First-principles data

[r2SCAN molecular dynamics] disilicon dinitride oxide (Si2N2O), recoil event initiated on the nitrogen sublattice, 200-atom sinoite supercell with a > b > c at 0 K, struck atom 3-fold coordinated by Si, momentum along [-0.82 0.89 1], at 38° to the direction of a bonded atom, initial line of flight passing 1.0 Å from the O atom 2.5 Å ahead: peak kinetic energy of any non-PKA atom (11.9 eV recoil) = 1.8 eV, peak kinetic energy of any non-PKA atom (14.3 eV recoil) = 2.1 eV, peak kinetic energy of any non-PKA atom (17.2 eV recoil) = 3.4 eV, peak kinetic energy of any non-PKA atom (18.8 eV recoil) = 2.9 eV, peak kinetic energy of any non-PKA atom (20.6 eV recoil) = 2.8 eV
[HSE06] 4H-carborundum, As dopant on a Si site complexed with a vanadium dopant on a Si site, 4H polytype, charge 0, spin 1, on the hexagonal site of Si and the quasi-cubic site of Si, about Cs symmetry, nucleus: Si with 4 C at 1.85 to 1.91 Å, 3.01 Å from the atom with the most spin (remark: the isotropic part lacks core polarization): Si-29 contact hyperfine constant = -18.0 MHz, b(²⁹Si) (A∥ = a + 2b) = -1.00 MHz
[ωB97X-D3(BJ)] the reactant complex of the gas-phase oxidative addition Rh(MeCp) + CH3OH → RhH(CH3O)(MeCp), triplet: interatomic distance R(O-H) for the bond cleaved during the reaction = 0.96 Å, Mayer bond order of the reaction's scissile O–H bond = 0.95, Rh–O distance (bond formed in the reaction) = 2.25 Å, MBO of the Rh–O bond that forms in the reaction = 0.21, Rh–H distance (bond formed in the reaction) = 2.68 Å, MBO of the Rh–H bond that forms in the reaction = 0.00
[DD-PBE0 on HSE06 geometries] diamond cubic Si (space group Fd-3m), B on Si's site next to Se on Si's site, charge 0, spin 1/2, about Cs symmetry, nucleus: Se with 1 B at 2.38 Å and 3 Si at 2.51 to 2.54 Å, part of the defect, 2.53 Å from the atom with the most spin (remark: probably depends on the cell's size; the isotropic part lacks core polarization): isotropic ⁷⁷Se hyperfine coupling constant = 1462 MHz, ⁷⁷Se dipolar hyperfine constant T (A∥ = A_iso + 2T) = 1.84 MHz
[rev-vdW-DF2//r2SCAN+rVV10] hydroxylated bixbyite In2O3(111) with 3.4×10¹⁴ cm⁻² bridging OH groups, reaction O-H* + GaCl3 → O-GaCl2* + HCl (first ligand exchange), 1.78 nm² supercell (remark: not checked against measurements): binding energy before reaction (negative if bound) = -2.28 eV
[CCSD(T)//ωB97X-D3(BJ)] the gas-phase dissociative ionization e⁻ + Mo(CO)(PMe3) → Mo(PMe3) + CO⁺ + 2 e⁻ (remark: not checked against measurements; some of this molecule's thresholds have a large triples correction; a ground state's spin is unsure): Eth (thermochemical, 0 K) = 15.61 eV
[r2SCAN] amorphous InGaZnO_x (In/Ga/Zn molar ratio 1/3/6), O atom (bonded to 1 Ga and 3 Zn; 3.73 Å from the defect) at interstitial H (charge -1; as a hydroxyl; nearest metals Zn at 2.6 Å, Zn at 2.7 Å, Zn at 2.9 Å, Ga at 3.0 Å and In at 3.2 Å) (remark: not checked against measurements; a learned potential made the glass; it may ionize in a larger cell; metals trap two of the electrons, and in HSE06 such forms are almost never as stable as charge +1; without the cell's charged background, about 0.2 eV higher per unit of positive charge; with the core hole its sign may differ): O 1s BE shift (initial state only) vs. mean O BE of the defect-free film = -0.32 eV, O 1s binding energy shift in the initial-state approximation, relative to the same atom without the defect = 0.18 eV
[harmonic transition-state theory on optB88-vdW//rev-vdW-DF2] the reaction Ir(acac)3* + H* → Ir(acac)2* + Hacac* on Ir(100), Hacac: acetylacetone (enol), acac: acetylacetonate (remark: the same calculation in rev-vdW-DF2 missed its lab check on barriers; only an estimate, as no saddle converged): log10 of the forward rate constant in site⁻¹ s⁻¹ at 200 °C and unit coverages = -11.0, log10 of the forward rate constant in site⁻¹ s⁻¹ at 300 °C and unit coverages = -6.6, log10 of the forward rate constant in site⁻¹ s⁻¹ at 400 °C and unit coverages = -3.6, lg(k_rev/s⁻¹) at 300 °C, site-normalised, unit coverages = -22.8
[HSE06] aluminium nitride (AlN), Ru dopant on an Al site, charge +2, spin 1/2, about Cs symmetry, nucleus: Al with 4 N at 1.86 to 1.96 Å, 3.18 Å from the atom with the most spin, mean of 2 alike: quadrupole coupling constant CQ(²⁷Al) = 8.42 MHz, EFG asymmetry (Vxx − Vyy)/Vzz = 0.31, Voronoi atomic spin population ρ = 0.008 electrons, s-orbital spin population in the atom's PAW sphere = 0.002 electrons, l = 1 component of the spin population in the atom's PAW sphere = 0.005 electrons, d-orbital spin population in the atom's PAW sphere = 0.001 electrons
[LDA] BaTiO3-based perovskite alloy with 1 Ca on the Ba sublattice and 1 Hf on the Ti sublattice per 8 formula units, single SQS cell clamped at its stress-free shape and volume, R3m space group, pseudocubic setting with a ≤ b ≤ c, one domain, T = 0 K (remark: the same calculation in r2SCAN+rVV10 missed its lab check; the cell is polar, so this may be a frozen ferroelectric's response): average total (electronic + ionic) dielectric constant = 76.2, static dielectric constant along a = 76.2, b-axis static k value = 76.2, zero-frequency relative permittivity for E ∥ c = 76.2
[DD-PBE0 on HSE06 geometries] o-hafnium dioxide (space group #29), Si dopant on a Hf site complexed with a Si dopant on a Hf site, charge +1, spin 1/2, about C1 symmetry, nucleus: O with 1 Si at 1.65 Å and 2 Hf at 2.17 to 2.31 Å, 2.53 Å from the atom with the most spin (remark: a lower, rearranged state exists; the electron may be partly the host's own): isotropic ¹⁷O HFCC = -16.9 MHz, electron–nuclear dipolar coupling constant T for ¹⁷O (A∥ = A_iso + 2T) = -11.7 MHz, ¹⁷O CQ = -4.41 MHz, Voronoi atomic spin population ρ = 0.066 electrons
[LAK on r2SCAN geometries] amorphous In-Ga-Zn oxide (In:Ga:Zn = 2:3:1), O atom (bonded to 3 Ga; 3.09 Å from the defect) at an O vacancy (charge 0; the missing O was bonded to 1 In and 2 Ga; nearest metals Ga at 1.6 Å, Ga at 1.6 Å, In at 2.3 Å, Ga at 3.5 Å and Ga at 3.8 Å) (remark: such values missed their lab check; a learned potential made the glass): C_Q(¹⁷O) = 5.40 MHz
[transition-state theory on RPBE with r2SCAN+rVV10's prefactor] single manganese adatom at the B-type step edge, with its triangular microfacet, on magnesium (0001) (remark: the same calculation in r2SCAN+rVV10 missed its lab check on barriers; the prefactor is assumed, and may be tenfold off; only a scale, as the barrier is under 3 kT): step-edge exchange rate per path for adatom descent at 25 °C = 6e+11 s⁻¹, step-edge exchange rate per path for adatom descent at 100 °C = 6.7e+11 s⁻¹, step-edge exchange rate per path for adatom descent at 250 °C = 7.6e+11 s⁻¹, step-edge exchange rate per path for adatom descent at 400 °C = 8.1e+11 s⁻¹
[ωB97M-V//r2SCAN+rVV10] Ge(100)-(2×1), with one SH and one H on each dimer, and every SH on the same side of the row, etch step (*Ge)2(*GeH)Ge(SH) + H2O(g) + H2O(g) → (*Ge)2Ge(OH)(SH) + *GeH2 + H2O(g) (H2O breaking the Ge-Ge dimer bond, with a second H2O as the proton's relay), at a site where one Ge atom starts bonded to S at 2.26, Ge at 2.45, Ge at 2.46, Ge at 2.50 Å, 1.28 nm² cell (remark: r2SCAN+rVV10 missed its lab check on barriers): activation energy from the adsorbed state = 1.58 eV, TS energy relative to separated reactants = 0.57 eV, ETS − E_products(ads) = 1.10 eV, overall energy barrier, desorption included (largest energy rise from any state to any later state) = 1.58 eV
[PBEsol ΔSCF on r2SCAN+rVV10 geometries] monoclinic ZrO2(001) hydroxylated to 7.5 bridged OH groups/nm², Hf atom (in C6H16HfN2; bonded to 2 N, and to 3 O of the surface) of the adsorbed product of the step O-H* + O-Hf(NEtMe)3* → (O)2Hf(NEtMe)2* + HNEtMe (earlier: Hf(NEtMe)4 binds at O-H and loses NEtMe as HNEtMe), adsorbed at a surface density of 0.93 × 10¹⁴ per cm² (remark: its lab check passed, but had no case like this; its calibration, in a metal, may not carry over; the product may have lower forms; less sure for a transition metal in a compound): Hf 4f7/2 binding energy (referenced to the vacuum level of the adsorbate-free surface, calibrated to one measured line) = 20.35 eV
[r2SCAN+rVV10] Si0.5Ge0.5(100)-(2×1), with one F on each dimer atom, etch step (*Ge)(*GeF)(*Si)SiF + F(g) → (*Ge)(*GeF)SiF2 + *Si• (F• breaking the Si-Si back bond), at a site where one Si atom starts bonded to F at 1.59, Si at 2.36, Ge at 2.39, Ge at 2.47 Å, 1.22 nm² cell (remark: a structure isn't fully relaxed; its electronic state is in doubt; one random arrangement of the alloy): d(Si–F) of the new bond in the product = 1.61 Å
[RPBE on r2SCAN geometries] NbC (space group Fm-3m), Sb migration by the vacancy mechanism, on C's site, paired with a vacancy of C (remark: the same calculation in r2SCAN missed its lab check; the ideal crystal is unstable in this method): extrinsic diffusion activation energy (fixed vacancy concentration) = 2.94 eV
[rev-vdW-DF2] O3(ads) on clean Ru(10-10), coverage 1.09 per nm², reacted: split into 3 × O (on Ru), 2 O-O bonds opened (remark: the same calculation in r2SCAN+rVV10 missed its lab check; other products may be lower): ΔE_ads, reactive, from the gas phase (exothermic < 0) = -9.93 eV
[PBEsol on r2SCAN geometries] cubic trinickel silicide (Ni3Si) (space group #221), Re dopant on a Ni site, chemical potentials bounded by the elemental phases or spontaneous vacancy formation, competing compounds not considered (remark: not checked against measurements): heat of solution of bulk rhenium at the Ni-rich limit = 1.71 eV, heat of solution of bulk rhenium at the Si-rich limit = 1.00 eV
[r2SCAN] single-layer AlGaSe2Te with the α-In2Se3 structure, layer sequence Se–Al–Te–Ga–Se from the bottom, optimized from a polar initial structure, lower metal tetrahedrally and upper metal octahedrally coordinated (remark: not checked against measurements; the polar form is unstable; another form is lower than the polar one): calculated energy band gap = 0.17 eV
[transition-state theory on RPBE with PBEsol's prefactor] single tin adatom at the B-type step edge, with its triangular microfacet, on titanium (0001) (remark: the same calculation in r2SCAN+rVV10 missed its lab check on barriers; the adatom is metastable, as it's lower once it enters or rearranges the surface; the prefactor is assumed, and may be tenfold off): step-edge exchange rate per path for adatom descent at 25 °C = 1.2e+10 s⁻¹, step-edge exchange rate per path for adatom descent at 100 °C = 3.2e+10 s⁻¹
[BEEF-vdW on rev-vdW-DF2 geometries] clean RuAl(110) surface, ordered monolayer of the thiol C6H5F9S (R-SH → RS* + ½ H2, R = 1H,1H,2H,2H-perfluorohexyl), 2-molecule cell, 2.28 molecules/nm² (remark: this kind of calculation missed its lab check; r2SCAN+rVV10's magnetism here may be an artefact; such changes were mostly too negative): work function shift relative to the uncoated surface = 0.06 eV
[ωB97M-V/SMD//B3LYP-D4] aqueous germanium–hydrogen bond oxidation in the GeH(SiH3)2–H cluster model of SiGe with ClO⁻ as the oxidizing agent, etchant conc. 1 M, single-step oxidation, 3 added explicit H₂O (remark: this method missed its lab check): reactant-complex free energy at 25 °C, referenced to the free reactants = 31.1 kJ/mol, Gibbs energy of the transition state relative to the separated reactants (Ge-O forms, H-O forms, Ge-H breaks and O-Cl breaks, 25 °C) = 129.5 kJ/mol, Gibbs free energy of the product complex relative to the separated reactants at 25 °C = -307.2 kJ/mol
[r2SCAN] cubic boron monoarsenide (BAs) (space group #216), (111)[11-2] shear at a constant hydrostatic pressure of 4 GPa, other stress components relaxed, stress and strain relative to the hydrostatic state: bond distance r_B–As (bond with the largest elongation, shear strain 17.5%) = 2.086 Å, bond distance r_B–As (bond with the largest elongation, shear strain 21%) = 2.097 Å, bond distance r_B–As (bond with the largest elongation, shear strain 24.5%) = 2.110 Å, bond distance r_B–As (bond with the largest elongation, shear strain 28%) = 2.123 Å, bond distance r_B–As (bond with the largest elongation, shear strain 31.5%) = 2.138 Å, bond distance r_B–As (bond with the largest elongation, shear strain 35%) = 2.153 Å
[binary-encounter-Bethe (BEB) theory on G0W0 levels//ωB97X-D3(BJ)] gaseous GaMe2(CH2SiMe3), name: dimethyl(trimethylsilylmethyl)gallium (remark: not checked against measurements): total electron-impact ionization cross section Q_ion(70 eV) = 26.2 Å², total electron-impact ionization cross section Q_ion(100 eV) = 25.1 Å², total electron-impact ionization cross section Q_ion(200 eV) = 19.7 Å², total electron-impact ionization cross section Q_ion(500 eV) = 11.6 Å², total electron-impact ionization cross section Q_ion(1000 eV) = 7.08 Å²
[HSE06] N on O's site near the interface of amorphous HfO2 on amorphous InGaZn4O7, 0.7 Å into the amorphous HfO2 from interface 2, at a site bonded to 3 Hf (remark: one site in one model; the defect moves or rebonds away from this site; its depth differs with its charge): total spin magnetization in charge state +4 = 1 μ_B, N–O bond length, the shortest bond of the N atom, in charge state +4 = 1.316 Å, IAO charge of the N atom, charge state +4 = 0.08 e, maximum Hirshfeld spin moment on a single atom (N), charge state +4 = 0.49 μ_B
[r2SCAN+rVV10] zinc-blende ZnS(110), with one H2S for each top Zn, a third of them split into SH and H, band of the S-H stretch of weakly hydrogen-bonded SH bonded to Si and Zn (one mode per cell) at the reacting site after the step S-H* + SiMe3(NMe2) → S-SiMe3* + HNMe2, 1.2 nm² cell (remark: the product may have lower forms): average length of the bonds undergoing the stretching vibration = 1.349 Å, bond-parallel Cartesian force constant k∥ between the two bonded atoms = 24.0 eV/Å², length of the H···S hydrogen bond = 2.90 Å
[r2SCAN on r2SCAN+rVV10 geometries] adsorbate-free Cu (110) facet, surface Cu atom (bonded to 7 Cu, and to C of the adsorbate; 0.1 Å above the adsorbate-free surface's top heavy atom; Cu-Cu 2.46 to 2.54 Å, Cu-adsorbate C 2.08 Å) beside the adsorbed product of the step CoCp(CO)2 → Co(C5H5)(CO)* + CO*, adsorbed at a surface density of 0.93 × 10¹⁴ per cm² (remark: the product may have lower forms): ground-state partial charge on Cu from Bader analysis = 0.14 e, Bader atomic charge q(Cu) in the core-hole final state, hole charge counted = 0.61 e
[r2SCAN] a-InZnO (In:Zn = 1:2), Zn atom (bonded to 4 O; 3.49 Å from the defect) at interstitial H (charge -1; as H on metal; nearest metals Zn at 1.7 Å, Zn at 1.7 Å, Zn at 2.6 Å, Zn at 2.7 Å and Zn at 2.9 Å) (remark: not checked against measurements; a learned potential made the glass; usually not the lowest form at this charge; includes a lasting rearrangement of the glass; without the cell's charged background, about 0.2 eV higher per unit of positive charge; with the core hole its sign may differ): Zn 1s BE shift (initial state only) vs. mean Zn BE of the defect-free film = -0.11 eV, Zn 1s binding energy shift in the initial-state approximation, relative to the same atom without the defect = 0.05 eV
[transition-state theory on HSE06//r2SCAN+rVV10 with r2SCAN+rVV10's prefactor] H_1 on clean InP(110) (remark: the same calculation in r2SCAN+rVV10 missed its lab check on barriers): site-to-site jump frequency per path along the easiest direction at 25 °C = 5.7e-09 s⁻¹, site-to-site jump frequency per path along the easiest direction at 100 °C = 0.00012 s⁻¹, site-to-site jump frequency per path along the easiest direction at 250 °C = 11 s⁻¹, site-to-site jump frequency per path along the easiest direction at 400 °C = 6100 s⁻¹
[vdW-DF2] CH4 adsorbed on bare IrO2(110), coverage 0.83 per nm², intact (remark: the same calculation in r2SCAN+rVV10 missed its lab check; the thin slab distorts): binding energy to the surface (negative if bound) = -0.43 eV
[LAK on r2SCAN geometries] amorphous InGaZnO_x (In/Ga/Zn molar ratio 1/2/1), O atom (bonded to 1 In, 1 Ga and 1 Zn; 3.44 Å from the defect) at an O vacancy (charge 0; the missing O was bonded to 1 In and 2 Zn; nearest metals Zn at 1.6 Å, In at 1.6 Å, Zn at 1.9 Å, Ga at 3.4 Å and Ga at 3.6 Å) (remark: such values missed their lab check; a learned potential made the glass; the sign means little, as η is near 1): C_Q(¹⁷O) = 3.69 MHz